compound  symmetry  method  result
Fe7Y3Si2  R-3m  r2SCAN  formation energy -0.24 eV atom⁻¹
V2MnTl3F9  P-3m1  r2SCAN+U  formation energy relative to the convex hull 1 meV per atom; ρ 6.99 g/cm³; SOC-corrected formation energy -2.559 eV atom⁻¹